vdW-DF-C09 gives scandium zinc silicide (Sc2Zn3Si) (Fmmm) a formation energy from the elements of -0.6 eV per atom. DFT (PBEsol) predicts that barium niobium rhodium arsenide (BaNbRhAs2) (I-4m2) has a near-Fermi-level density of states (DOS, window half-width ≈ 0.2 eV) of 0.776 states/eV per atom, a Voigt–Reuss–Hill shear modulus of 22.43 GPa, a polycrystalline Young's modulus (Hill) of 61.33 GPa, an elastic stiffness c11 of 108.0 GPa, an elastic stiffness c12 of 81.75 GPa and an elastic stiffness c13 of 59.61 GPa. DFT (PBEsol) gives intermetallic ScHf2Zr4Ti (P4/mmm) an a-axis length of 4.407 Å and a c-axis lattice parameter of 8.807 Å. DFT (PBEsol) gives the (010) surface of Ag2NiGaF8 (Cmmm) (3.7 Å film) a calculated bandgap of 0.0 eV. r2SCAN+D3(BJ)-ATM predicts that a 2D sheet of zirconium tantalum selenide (Zr3TaSe8) (C2/m) (2 ML) has a near-Fermi-level density of states (DOS, window half-width ≈ 0.2 eV) of 0.305 states/eV per atom. r2SCAN+D3(BJ)-ATM gives a S substitutional on N (S_N) (next to 4 Al) in Al3Ga4N3P4 (Cm) (1 out of 9) (remark: doubtful) a total spin moment ms of the cell of 0.000 μ_B and a maximum local spin moment of 0.000 μ_B. TM predicts that a (1 1 0) slab of N2OTaY (Pnma) (thickness t = 9.2 Å) (remark: doubtful: it includes the strain energy of another functional's geometry) has a surface formation energy of 2.1 J m-2. r2SCAN meta-GGA gives a (1 0 1) slab of intermetallic Ru4AuAl5 (P4/mmm) (thickness t = 8.9 Å) an average distance from each atom to its closest neighbor of 2.515 Å, a film thickness measured between the outermost atomic centers of 8.262 Å and a minimum atomic pair distance r_min of 2.449 Å.